Calculated properties

compound; space group; case; method; result; experiment
beta-Ge3N4; P63/m; -; TASK; calculated E_g^dir 3.525 eV; -
C4H4TlI3N2; P-1; under uniaxial strain of +0.75% in the [010] direction; GW (G₀W₀@r²SCAN); calculated E_g^dir 4.014 eV; -
Tl2PtF6; P-3m1; under uniaxial strain of +1.5% in the [1-100] direction; BLYP; calculated E_g^dir 2.320 eV; -
sulfur; Cmcm; 6 GPa; HSEsol; calculated E_g^dir 1.417 eV; -
vacancy-ordered double perovskite cesium tellurium bromide; -; -; HSE06 hybrid DFT; "calculated E_g^dir 3.028 eV; Hill-averaged shear modulus G_H 4.63 GPa; VRH-averaged elastic modulus E 11.54 GPa; C11 12.61 GPa; C12 5.09 GPa; C44 5.32 GPa"; -
Co4AsP3O4; Cm; -; r2SCAN meta-GGA; calculated E_g^dir 1.036 eV; -
SiSe2; Ibam; +0.75% uniaxial strain along [100]; HSE06+D3; "calculated E_g^dir 3.225 eV; hole eff. mass (directional harmonic avg.) 1.441 m_e"; -
Cd6S2SeTe3; P3m1; under uniaxial strain of +1% in the [0001] direction; SOGGA11-X; calculated E_g^dir 2.467 eV; -
BaB2O4; R3c; +2% uniaxial strain along [0001]; DFT (PBEsol); calculated E_g^dir 4.856 eV; -
ZnO; R3m; -1% biaxial strain in the (10-10) plane; HSE06 hybrid DFT; "calculated E_g^dir 2.414 eV; energy difference ΔE with respect to the unstrained lattice 1.643 meV atom⁻¹; mean in-plane stress σ_∥ (positive = tensile) -1.999 GPa"; unstrained ZnO (P63mc): band gap 3.37 eV (300 K)
triclinic CaGe2O5; -; -; GW (G₀W₀@HSE06); calculated E_g^dir 5.716 eV; -
Ga2Zn3Se6; R3; (10-10) plane strained biaxially by +2%; HSE06 hybrid DFT; calculated E_g^dir 2.146 eV; -
Pb2HfSrO6; F-43m; cell parameters taken from CaHfPb2O6; HSE06 hybrid DFT; "calculated E_g^dir 4.299 eV; median photon energy hν for optical transitions 8.625 eV"; -
C4Cl4S3; P-1; 1.5 GPa; CAM-B3LYP; calculated E_g^dir 5.977 eV; -
ZnN6; C2; -3% (001) biaxial strain, out-of-plane dimension fixed; DFT (PBEsol); calculated E_g^dir 3.164 eV; -
AgNaC2; P4_2/mmc; -; r2SCAN meta-GGA; calculated E_g^dir 2.656 eV; -